orthorhombic CY$_{3}$ (#71) was studied in r2SCAN meta-GGA, where its density of states within about 0.2 eV of the Fermi level equals 1.143 states/eV per atom and its mean Fermi velocity equals 2.141 10⁵ m/s.

trigonal C$_{2}$HfSc$_{3}$Sn$_{2}$ (#156) was studied in HSE06 hybrid DFT, where its density of states within about 0.2 eV of the Fermi level equals 0.284 states/eV per atom.

Within rev-vdW-DF2, the (11-20) surface of HfZrSbAs (P-3m1) (9.7 Å film) is found to have a density of states within about 0.2 eV of the Fermi level of 0.512 states/eV per atom.

Within DFT (PBEsol), orthorhombic Au$_{2}$CaCuIn$_{3}$Y$_{2}$ (#38) is found to have a density of states within about 0.2 eV of the Fermi level of 0.398 states/eV per atom.